First-principles data

| formula | case | functional | remark | Arrhenius activation energy of the reaction from the adsorbed state at 250 °C [eV] | log10[k(250 °C)/s⁻¹] for the adsorbed precursor state reacting | base-10 logarithm of the reverse rate coefficient in s⁻¹ at 250 °C | log10 of the reactive uptake coefficient at 250 °C |
|---|---|---|---|---|---|---|---|
| aminated monoclinic HfO2(001), with 3.8 bridging NH2 and 3.8 bridging OH per nm² | reaction O-H* + Ru(EtCp)2 → O-Ru(EtCp)* + EtCpH (Ru(EtCp)2 = bis(ethylcyclopentadienyl)ruthenium), 1.06 nm² cell, gas at 10 Pa | transition-state theory on optB88-vdW//r2SCAN+rVV10 | r2SCAN+rVV10 missed its lab check on sticking probabilities; a higher saddle may lie on the way; crowded by its periodic images; the slab has a lower form | 2.14 | -7.4 | 6.0 | -15.5 |